crystal & space group & case & functional & largest long-lived d-shell local moment in the paramagnetic state [Bohr magnetons] & highest instantaneous on-site magnetic moment of the d electrons [Bohr magnetons] \\
\hline
orthorhombic Au3V & Pmmn, no. 59 & tungsten incorporated on the vanadium sublattice (W_V), 1 in 8 & PBEsol+DMFT & 2.751 & 3.088 \\